Calculated properties

Crystal & System & Method & Remark & Fermi-referenced Ti 2p3/2 XPS binding energy calibrated to a single measured peak [eV] \\
\hline
bare C54-TiSi2(001) & surface Ti atom (bonded to H and 8 Si, and to C and Zn of the adsorbate; 0.1 Å above the adsorbate-free surface's top heavy atom; one of 2 alike) beside intact adsorbed ZnEt2, coverage 0.64 per nm² & r2SCAN ΔSCF on r2SCAN+rVV10 geometries & its lab check passed, but had no case like this; the thin slab distorts; the surface is metastable, as it has a lower form; its calibration, in a metal, may not carry over & 454.08 \\
clean (100)-oriented TiN surface & surface Ti atom (bonded to 5 N, and to N of the adsorbate; 0.1 Å below the adsorbate-free surface's top heavy atom) beside intact adsorbed BuNH2, at a coverage of 0.86/nm² & PBEsol ΔSCF on r2SCAN+rVV10 geometries & its lab check passed, but had no case like this; its calibration, in a metal, may not carry over & 454.87 \\